DFT results

Within r2SCAN, the (11-20) surface of In$_3$GaP$_2$Sb$_2$ [R3m] (8.6 Å film) is found to have an E$_{vac}$ − E$_{CBM}$ of 3.78 eV.

The (010) surface of Cd2ZnS2Te [Cm] (8.3 Å film) was studied in PBEsol, where its E$_{vac}$ − E$_{CBM}$ equals 3.95 eV.

Within r2SCAN, the (010) surface of copper cadmium indium selenide (CuCd$_2$InSe$_4$) [Cm] (8.4 Å film) is found to have an E$_{vac}$ − E$_{CBM}$ of 4.18 eV.

Within HSE06, a slab model of the (100) surface of silver zinc vanadium oxide (AgZnVO$_4$) (about 8 Å thick) is found to have an E$_{vac}$ − E$_{CBM}$ of 4.29 eV.

Within LDA, the (110) surface of wolframite-type ScTaO$_4$ (7.3 Å film) is found to have an E$_{vac}$ − E$_{CBM}$ of 3.45 eV.

The (110) surface of K3CrH6 [Fm-3m] (8.9 Å film) was studied in PBEsol, where its E$_{vac}$ − E$_{CBM}$ equals 2.05 eV.

A two-dimensional structure of ordered MoSe$_{0.5}$Te$_{1.5}$ [P2/m] (4 layers) was studied in r2SCAN, where its E$_{vac}$ − E$_{CBM}$ equals 4.17 eV.

A slab model of the (010) surface of gallium aluminum nitride (GaAl$_2$N$_3$) (about 14 Å thick ({110} on the underlying cubic axes), with Sc for the outermost Al) was studied in r2SCAN, where its E$_{vac}$ − E$_{CBM}$ equals 1.84 eV.